Calculated properties

Sb₂O₅ (C2/c) was studied in diffusion Monte Carlo on cohesion (with LDA's fixed nodes, against r2SCAN+rVV10), where its DMC correction to the cohesive energy equals -0.07 eV atom⁻¹.
TeO₃ (R-3c) was studied in diffusion Monte Carlo on cohesion (with LDA's fixed nodes, against r2SCAN), where its DMC correction to the cohesive energy equals -0.41 eV atom⁻¹.
Be₁₁C₄N₂ (P-4m2) was studied in diffusion Monte Carlo on cohesion (with LDA's fixed nodes, against r2SCAN+rVV10), where its DMC correction to the cohesive energy equals -0.40 eV atom⁻¹.
LaHI₂ (P6₃/mmc) was studied in diffusion Monte Carlo on cohesion (with LDA's fixed nodes, against r2SCAN+rVV10), where its DMC correction to the cohesive energy equals 0.02 eV atom⁻¹.
Within diffusion Monte Carlo on cohesion (with LDA's fixed nodes, against r2SCAN), alpha-As₂Se₃ is found to have a DMC correction to the cohesive energy of -0.01 eV atom⁻¹.
BaCa₂P₂ (P-3m1) was studied in diffusion Monte Carlo on cohesion (with LDA's fixed nodes, against r2SCAN), where its DMC correction to the cohesive energy equals -0.11 eV atom⁻¹.